Simulation summary

[PBEsol on r2SCAN+rVV10 geometries] anatase TiO2 supercell of 8 formula units with 2 Ga and 2 Ta substituting for Ti, space group C2/m, lowest-energy configuration sampled, fully relaxed at zero pressure, a ≤ b in the parent anatase frame (remark: not checked against measurements): mean Z*_aa(Ta) = 6.02 e, mean Born charge of tantalum in the b direction = 5.76 e, average Born effective charge of Ta along the c axis = 6.63 e, mean Z*_aa(O) = -2.88 e, mean Born charge of oxygen in the b direction = -2.82 e, average Born effective charge of O along the c axis = -2.57 e
[PBEsol on r2SCAN+rVV10 geometries] Ta/N co-substituted rutile TiO2 (2 Ti-site Ta and 2 O-site N per 8 f.u.), most stable of the configurations tested, unstressed P1 structure, axes as in ideal rutile with a ≤ b (remark: not checked against measurements): mean Z*_aa(Ta) = 7.85 e, mean Born charge of tantalum in the b direction = 7.70 e, average Born effective charge of Ta along the c axis = 8.70 e, mean Z*_aa(Ti) = 5.85 e, mean Born charge of titanium in the b direction = 5.93 e, average Born effective charge of Ti along the c axis = 7.35 e
[PBEsol on r2SCAN+rVV10 geometries] rutile-structured TiO2 with Ti-site co-substitution of 1 Lu and 1 Ta per 8-f.u. supercell, lowest-energy configuration in the search, zero-stress geometry, symmetry Cm, a ≤ b along the parent rutile axes (remark: not checked against measurements): mean Z*_aa(Ta) = 7.02 e, mean Born charge of tantalum in the b direction = 7.02 e, average Born effective charge of Ta along the c axis = 8.56 e, mean Z*_aa(O) = -2.90 e, mean Born charge of oxygen in the b direction = -2.90 e, average Born effective charge of O along the c axis = -3.46 e
[PBEsol on r2SCAN+rVV10 geometries] rutile-structured TiO2 with Ti-site co-substitution of 1 Er and 1 Ta per 8-f.u. supercell, lowest-energy configuration in the search, zero-stress geometry, symmetry Cm, a ≤ b along the parent rutile axes (remark: not checked against measurements): mean Z*_aa(Ta) = 6.95 e, mean Born charge of tantalum in the b direction = 6.95 e, average Born effective charge of Ta along the c axis = 8.51 e, mean Z*_aa(O) = -2.87 e, mean Born charge of oxygen in the b direction = -2.87 e, average Born effective charge of O along the c axis = -3.44 e